Relaxed structures from a DFT study of the reaction CH3* + H* → CH4(g) (recombinative desorption) at facing atoms of two dimer rows (Ge-CH3 and Ge-H) on otherwise clean Ge(001)-2×1

They can include metastable forms and reference structures, such as a clean host or a free molecule. Learned potentials proposed many of the starting structures, and made any amorphous part.

A slab (CGe112H36), relaxed in r2SCAN+rVV10 with the first 64 atoms held:
149
Lattice="16.001 0 0 0 16.001 0 0 0 25" pbc="T T F"
H 2 0.829 6
H 6 0.829 6
H 10.001 0.829 6
H 14.001 0.829 6
H 2 3.171 6
H 6 3.171 6
H 10.001 3.171 6
H 14.001 3.171 6
H 2 4.829 6
H 6 4.829 6
H 10.001 4.829 6
H 14.001 4.829 6
H 2 7.171 6
H 6 7.171 6
H 10.001 7.171 6
H 14.001 7.171 6
H 2 8.83 6
H 6 8.83 6
H 10.001 8.83 6
H 14.001 8.83 6
H 2 11.172 6
H 6 11.172 6
H 10.001 11.172 6
H 14.001 11.172 6
H 2 12.83 6
H 6 12.83 6
H 10.001 12.83 6
H 14.001 12.83 6
H 2 15.172 6
H 6 15.172 6
H 10.001 15.172 6
H 14.001 15.172 6
Ge 2 2 7
Ge 6 2 7
Ge 10.001 2 7
Ge 14.001 2 7
Ge 2 6 7
Ge 6 6 7
Ge 10.001 6 7
Ge 14.001 6 7
Ge 2 10.001 7
Ge 6 10.001 7
Ge 10.001 10.001 7
Ge 14.001 10.001 7
Ge 2 14.001 7
Ge 6 14.001 7
Ge 10.001 14.001 7
Ge 14.001 14.001 7
Ge 0 2 8.414
Ge 4 2 8.414
Ge 8.001 2 8.414
Ge 12.001 2 8.414
Ge 0 6 8.414
Ge 4 6 8.414
Ge 8.001 6 8.414
Ge 12.001 6 8.414
Ge 0 10.001 8.414
Ge 4 10.001 8.414
Ge 8.001 10.001 8.414
Ge 12.001 10.001 8.414
Ge 0 14.001 8.414
Ge 4 14.001 8.414
Ge 8.001 14.001 8.414
Ge 12.001 14.001 8.414
Ge 4.069 0 9.824
Ge 7.99 0 9.819
Ge 12.058 0 9.82
Ge 15.981 0 9.83
Ge 4.024 4.003 9.829
Ge 7.953 3.998 9.821
Ge 12.001 3.996 9.819
Ge 15.928 4.002 9.826
Ge 4.073 8 9.822
Ge 8 8.001 9.827
Ge 12.049 8 9.822
Ge 15.969 8.001 9.825
Ge 4.025 11.998 9.829
Ge 7.954 12.003 9.821
Ge 12.002 12.004 9.819
Ge 15.928 12 9.826
Ge 2.036 0.002 11.144
Ge 10.029 0 11.142
Ge 1.965 3.998 11.14
Ge 2.028 8.002 11.121
Ge 1.965 12.006 11.139
Ge 9.975 4.013 11.159
Ge 10.035 8.001 11.166
Ge 9.976 11.986 11.158
Ge 6.035 0 11.328
Ge 14.02 0 11.332
Ge 5.99 4.002 11.325
Ge 13.954 3.998 11.323
Ge 6.038 8 11.33
Ge 14.012 8 11.33
Ge 5.989 11.999 11.325
Ge 13.954 12.003 11.322
Ge 1.993 2.005 12.54
Ge 10 1.997 12.527
Ge 1.997 6.015 12.521
Ge 9.974 6 12.547
Ge 1.998 9.991 12.519
Ge 9.973 10.002 12.55
Ge 1.993 14 12.538
Ge 10 14.003 12.523
Ge 6.024 2.002 12.786
Ge 13.968 2.001 12.789
Ge 6.091 5.996 12.788
Ge 13.933 5.992 12.784
Ge 6.09 10.005 12.786
Ge 13.933 10.008 12.782
Ge 6.024 13.999 12.787
Ge 13.967 13.999 12.79
Ge 3.932 1.857 14.118
Ge 11.89 1.877 14.141
Ge 0.063 2.114 14.117
Ge 8.099 2.138 14.136
Ge 0.042 5.826 14.086
Ge 3.965 6.006 14.056
Ge 3.964 9.999 14.055
Ge 0.042 10.163 14.081
Ge 0.063 13.878 14.117
Ge 8.102 13.864 14.133
Ge 3.93 14.148 14.118
Ge 11.887 14.123 14.138
Ge 8.149 5.964 14.162
Ge 11.873 6.161 14.155
Ge 11.873 9.838 14.157
Ge 8.146 10.037 14.162
Ge 8.986 0.001 14.917
Ge 2.984 3.948 14.928
Ge 10.983 4.018 14.897
Ge 0.752 7.995 14.912
Ge 10.983 11.982 14.896
Ge 2.983 12.056 14.927
Ge 0.976 15.996 14.912
Ge 3.226 8.002 15.271
Ge 8.79 8.001 15.394
Ge 3.372 0.001 15.736
Ge 11.376 -0.001 15.749
Ge 0.589 3.989 15.732
Ge 8.611 4.027 15.716
Ge 0.588 12.001 15.73
Ge 8.61 11.976 15.714
Ge 11.346 8.001 15.8
H 3.582 8.003 16.766
H 6.819 8 17.035
C 7.903 8 17.16
H 8.199 7.111 17.717
H 8.198 8.889 17.718

A slab (CGe112H38), relaxed in r2SCAN+rVV10 with the first 64 atoms held:
151
Lattice="16.001 0 0 0 16.001 0 0 0 25" pbc="T T F"
H 2 0.829 6
H 6 0.829 6
H 10.001 0.829 6
H 14.001 0.829 6
H 2 3.171 6
H 6 3.171 6
H 10.001 3.171 6
H 14.001 3.171 6
H 2 4.829 6
H 6 4.829 6
H 10.001 4.829 6
H 14.001 4.829 6
H 2 7.171 6
H 6 7.171 6
H 10.001 7.171 6
H 14.001 7.171 6
H 2 8.83 6
H 6 8.83 6
H 10.001 8.83 6
H 14.001 8.83 6
H 2 11.172 6
H 6 11.172 6
H 10.001 11.172 6
H 14.001 11.172 6
H 2 12.83 6
H 6 12.83 6
H 10.001 12.83 6
H 14.001 12.83 6
H 2 15.172 6
H 6 15.172 6
H 10.001 15.172 6
H 14.001 15.172 6
Ge 2 2 7
Ge 6 2 7
Ge 10.001 2 7
Ge 14.001 2 7
Ge 2 6 7
Ge 6 6 7
Ge 10.001 6 7
Ge 14.001 6 7
Ge 2 10.001 7
Ge 6 10.001 7
Ge 10.001 10.001 7
Ge 14.001 10.001 7
Ge 2 14.001 7
Ge 6 14.001 7
Ge 10.001 14.001 7
Ge 14.001 14.001 7
Ge 0 2 8.414
Ge 4 2 8.414
Ge 8.001 2 8.414
Ge 12.001 2 8.414
Ge 0 6 8.414
Ge 4 6 8.414
Ge 8.001 6 8.414
Ge 12.001 6 8.414
Ge 0 10.001 8.414
Ge 4 10.001 8.414
Ge 8.001 10.001 8.414
Ge 12.001 10.001 8.414
Ge 0 14.001 8.414
Ge 4 14.001 8.414
Ge 8.001 14.001 8.414
Ge 12.001 14.001 8.414
Ge 4.012 0 9.828
Ge 7.938 0 9.824
Ge 12.014 0 9.829
Ge 15.94 0 9.825
Ge 4.054 3.998 9.823
Ge 7.982 3.998 9.821
Ge 12.056 3.998 9.822
Ge 15.983 3.998 9.822
Ge 4.019 8 9.822
Ge 7.948 8.001 9.822
Ge 12.021 8 9.823
Ge 15.95 8.001 9.823
Ge 4.055 12.003 9.823
Ge 7.983 12.004 9.822
Ge 12.057 12.003 9.822
Ge 15.984 12.004 9.822
Ge 2.022 4.003 11.144
Ge 10.023 4.004 11.141
Ge 1.979 8 11.145
Ge 9.979 8.001 11.144
Ge 2.023 11.999 11.145
Ge 10.024 11.999 11.142
Ge 1.967 0.001 11.154
Ge 9.967 0 11.151
Ge 5.973 0 11.333
Ge 13.976 0 11.334
Ge 6.024 3.999 11.324
Ge 14.027 4 11.325
Ge 5.981 8 11.324
Ge 13.985 8 11.327
Ge 6.024 12.001 11.324
Ge 14.027 12 11.325
Ge 2.008 2.006 12.539
Ge 10.01 2.005 12.534
Ge 2.042 5.995 12.517
Ge 10.043 5.995 12.515
Ge 2.041 10.006 12.516
Ge 10.043 10.007 12.514
Ge 2.008 13.997 12.542
Ge 10.01 13.997 12.538
Ge 6.005 2.002 12.792
Ge 14.008 2.003 12.794
Ge 5.976 5.996 12.783
Ge 13.977 5.996 12.787
Ge 5.975 10.004 12.783
Ge 13.977 10.004 12.788
Ge 6.005 13.997 12.791
Ge 14.009 13.996 12.792
Ge 0.094 1.86 14.137
Ge 8.093 1.86 14.131
Ge 3.922 2.13 14.135
Ge 11.922 2.13 14.132
Ge 3.887 5.907 14.124
Ge 11.888 5.912 14.125
Ge 0.101 6.026 14.067
Ge 8.098 6.036 14.063
Ge 0.101 9.974 14.067
Ge 8.098 9.964 14.063
Ge 3.886 10.094 14.124
Ge 11.887 10.09 14.125
Ge 3.924 13.87 14.138
Ge 11.925 13.869 14.135
Ge 0.093 14.139 14.139
Ge 8.092 14.138 14.135
Ge 3.022 -0.001 14.92
Ge 11.022 -0.001 14.915
Ge 1.05 3.956 14.941
Ge 9.045 3.959 14.926
Ge 1.05 12.045 14.938
Ge 9.044 12.039 14.928
Ge 0.84 8 15.33
Ge 3.336 8 15.293
Ge 11.322 8.001 15.29
Ge 8.826 8 15.357
Ge 8.63 0 15.744
Ge 3.431 4.018 15.742
Ge 11.426 4.018 15.734
Ge 3.43 11.983 15.741
Ge 11.427 11.981 15.734
Ge 0.63 0 15.75
H 0.256 7.999 16.753
H 3.798 8.002 16.763
H 11.79 8.002 16.759
H 7.008 7.995 17.151
C 8.097 8.001 17.182
H 8.451 7.116 17.71
H 8.441 8.894 17.704

A slab (CGe112H36), relaxed in r2SCAN+rVV10 with the first 64 atoms held:
149
Lattice="16.001 0 0 0 16.001 0 0 0 25" pbc="T T F"
H 2 0.829 6
H 6 0.829 6
H 10.001 0.829 6
H 14.001 0.829 6
H 2 3.171 6
H 6 3.171 6
H 10.001 3.171 6
H 14.001 3.171 6
H 2 4.829 6
H 6 4.829 6
H 10.001 4.829 6
H 14.001 4.829 6
H 2 7.171 6
H 6 7.171 6
H 10.001 7.171 6
H 14.001 7.171 6
H 2 8.83 6
H 6 8.83 6
H 10.001 8.83 6
H 14.001 8.83 6
H 2 11.172 6
H 6 11.172 6
H 10.001 11.172 6
H 14.001 11.172 6
H 2 12.83 6
H 6 12.83 6
H 10.001 12.83 6
H 14.001 12.83 6
H 2 15.172 6
H 6 15.172 6
H 10.001 15.172 6
H 14.001 15.172 6
Ge 2 2 7
Ge 6 2 7
Ge 10.001 2 7
Ge 14.001 2 7
Ge 2 6 7
Ge 6 6 7
Ge 10.001 6 7
Ge 14.001 6 7
Ge 2 10.001 7
Ge 6 10.001 7
Ge 10.001 10.001 7
Ge 14.001 10.001 7
Ge 2 14.001 7
Ge 6 14.001 7
Ge 10.001 14.001 7
Ge 14.001 14.001 7
Ge 0 2 8.414
Ge 4 2 8.414
Ge 8.001 2 8.414
Ge 12.001 2 8.414
Ge 0 6 8.414
Ge 4 6 8.414
Ge 8.001 6 8.414
Ge 12.001 6 8.414
Ge 0 10.001 8.414
Ge 4 10.001 8.414
Ge 8.001 10.001 8.414
Ge 12.001 10.001 8.414
Ge 0 14.001 8.414
Ge 4 14.001 8.414
Ge 8.001 14.001 8.414
Ge 12.001 14.001 8.414
Ge 4.009 0 9.82
Ge 7.932 0 9.825
Ge 12.019 0 9.831
Ge 15.943 0 9.82
Ge 4.046 3.998 9.821
Ge 7.976 4.004 9.83
Ge 12.072 4.001 9.826
Ge 15.997 3.997 9.819
Ge 4 8 9.825
Ge 7.927 8.001 9.822
Ge 12.032 8 9.824
Ge 15.953 8.001 9.822
Ge 4.046 12.003 9.821
Ge 7.976 11.998 9.83
Ge 12.072 11.999 9.826
Ge 15.998 12.005 9.819
Ge 1.97 -0.001 11.143
Ge 9.964 0 11.145
Ge 10.035 3.995 11.14
Ge 9.974 8 11.12
Ge 10.035 12.006 11.141
Ge 2.023 4.012 11.158
Ge 1.967 8 11.164
Ge 2.024 11.99 11.159
Ge 5.965 0 11.327
Ge 13.98 0 11.332
Ge 6.01 4.001 11.326
Ge 14.046 3.997 11.323
Ge 5.962 8 11.327
Ge 13.989 8 11.329
Ge 6.01 12 11.325
Ge 14.046 12.003 11.323
Ge 2 1.997 12.526
Ge 10.007 2.003 12.541
Ge 2.029 5.998 12.547
Ge 10.003 6.013 12.518
Ge 2.029 10.002 12.545
Ge 10.004 9.987 12.518
Ge 2 14.004 12.529
Ge 10.007 13.998 12.543
Ge 5.977 2.001 12.787
Ge 14.032 2.001 12.791
Ge 5.918 5.997 12.784
Ge 14.066 5.994 12.783
Ge 5.917 10.004 12.785
Ge 14.066 10.007 12.784
Ge 5.977 14 12.786
Ge 14.032 14 12.79
Ge 0.111 1.876 14.14
Ge 8.069 1.853 14.121
Ge 3.9 2.138 14.134
Ge 11.937 2.12 14.12
Ge 11.957 5.843 14.083
Ge 8.04 6.012 14.055
Ge 8.04 9.985 14.055
Ge 11.957 10.162 14.085
Ge 3.903 13.865 14.136
Ge 11.938 13.886 14.12
Ge 0.109 14.124 14.142
Ge 8.068 14.144 14.121
Ge 3.858 5.952 14.159
Ge 0.129 6.161 14.152
Ge 0.13 9.84 14.151
Ge 3.856 10.05 14.159
Ge 3.015 0.001 14.916
Ge 11.024 0.002 14.917
Ge 9.01 3.948 14.924
Ge 1.017 4.017 14.9
Ge 11.235 8.002 14.918
Ge 1.016 11.984 14.9
Ge 9.01 12.049 14.924
Ge 8.758 7.998 15.308
Ge 3.204 8.001 15.357
Ge 3.392 4.025 15.721
Ge 11.406 4 15.726
Ge 3.392 11.977 15.721
Ge 11.406 12.006 15.726
Ge 8.629 15.999 15.738
Ge 0.625 0 15.751
Ge 0.655 8 15.807
H 3.913 8.003 16.734
C 8.251 8 17.204
H 7.163 7.999 17.281
H 8.65 7.111 17.691
H 8.648 8.892 17.689

A slab (CGe112H36), relaxed in r2SCAN+rVV10 with the first 64 atoms held:
149
Lattice="16.001 0 0 0 16.001 0 0 0 25" pbc="T T F"
H 2 0.829 6
H 6 0.829 6
H 10.001 0.829 6
H 14.001 0.829 6
H 2 3.171 6
H 6 3.171 6
H 10.001 3.171 6
H 14.001 3.171 6
H 2 4.829 6
H 6 4.829 6
H 10.001 4.829 6
H 14.001 4.829 6
H 2 7.171 6
H 6 7.171 6
H 10.001 7.171 6
H 14.001 7.171 6
H 2 8.83 6
H 6 8.83 6
H 10.001 8.83 6
H 14.001 8.83 6
H 2 11.172 6
H 6 11.172 6
H 10.001 11.172 6
H 14.001 11.172 6
H 2 12.83 6
H 6 12.83 6
H 10.001 12.83 6
H 14.001 12.83 6
H 2 15.172 6
H 6 15.172 6
H 10.001 15.172 6
H 14.001 15.172 6
Ge 2 2 7
Ge 6 2 7
Ge 10.001 2 7
Ge 14.001 2 7
Ge 2 6 7
Ge 6 6 7
Ge 10.001 6 7
Ge 14.001 6 7
Ge 2 10.001 7
Ge 6 10.001 7
Ge 10.001 10.001 7
Ge 14.001 10.001 7
Ge 2 14.001 7
Ge 6 14.001 7
Ge 10.001 14.001 7
Ge 14.001 14.001 7
Ge 0 2 8.414
Ge 4 2 8.414
Ge 8.001 2 8.414
Ge 12.001 2 8.414
Ge 0 6 8.414
Ge 4 6 8.414
Ge 8.001 6 8.414
Ge 12.001 6 8.414
Ge 0 10.001 8.414
Ge 4 10.001 8.414
Ge 8.001 10.001 8.414
Ge 12.001 10.001 8.414
Ge 0 14.001 8.414
Ge 4 14.001 8.414
Ge 8.001 14.001 8.414
Ge 12.001 14.001 8.414
Ge 4.014 0 9.827
Ge 7.938 0 9.823
Ge 12.014 0 9.827
Ge 15.94 0 9.823
Ge 4.054 3.999 9.822
Ge 7.984 3.998 9.821
Ge 12.054 3.999 9.824
Ge 15.984 3.998 9.822
Ge 4.021 8 9.824
Ge 7.95 8.001 9.825
Ge 12.02 8 9.824
Ge 15.95 8.001 9.824
Ge 4.054 12.002 9.822
Ge 7.984 12.003 9.821
Ge 12.053 12.002 9.825
Ge 15.985 12.003 9.823
Ge 1.968 0 11.149
Ge 9.967 -0.001 11.148
Ge 2.022 4.003 11.147
Ge 10.022 4.005 11.149
Ge 1.979 8 11.147
Ge 9.981 8 11.15
Ge 2.022 11.999 11.148
Ge 10.023 11.997 11.15
Ge 5.974 0 11.332
Ge 13.975 0 11.331
Ge 6.026 3.996 11.32
Ge 14.027 3.997 11.323
Ge 5.984 8 11.328
Ge 13.983 8 11.326
Ge 6.026 12.004 11.32
Ge 14.027 12.004 11.323
Ge 2.007 2.002 12.535
Ge 10.007 2.001 12.533
Ge 2.052 6.001 12.526
Ge 10.036 6.002 12.53
Ge 2.052 10 12.525
Ge 10.036 9.998 12.529
Ge 2.007 14 12.538
Ge 10.007 14 12.536
Ge 6.006 2.002 12.791
Ge 14.008 2.001 12.791
Ge 5.981 5.99 12.78
Ge 13.977 5.995 12.782
Ge 5.981 10.01 12.781
Ge 13.977 10.005 12.783
Ge 6.007 13.998 12.79
Ge 14.008 14 12.79
Ge 0.094 1.858 14.133
Ge 8.094 1.858 14.132
Ge 3.921 2.131 14.13
Ge 11.921 2.127 14.127
Ge 3.902 5.901 14.127
Ge 11.899 5.91 14.131
Ge 0.09 6.035 14.071
Ge 8.09 6.033 14.077
Ge 0.091 9.965 14.071
Ge 8.09 9.967 14.076
Ge 3.901 10.1 14.127
Ge 11.898 10.092 14.13
Ge 3.924 13.871 14.133
Ge 11.924 13.876 14.128
Ge 0.092 14.142 14.135
Ge 8.092 14.142 14.134
Ge 3.022 0 14.917
Ge 11.021 0 14.915
Ge 1.043 3.959 14.926
Ge 9.046 3.956 14.922
Ge 1.042 12.042 14.925
Ge 9.045 12.044 14.923
Ge 3.361 8.001 15.288
Ge 11.336 8.001 15.308
Ge 0.84 8 15.357
Ge 8.829 8 15.363
Ge 0.632 0 15.748
Ge 8.631 0 15.748
Ge 3.424 4.013 15.737
Ge 11.426 4.01 15.728
Ge 3.424 11.987 15.736
Ge 11.426 11.991 15.728
H 3.833 8.001 16.756
H 6.983 7.996 17.125
C 8.071 8 17.177
H 8.413 7.114 17.711
H 8.406 8.892 17.707
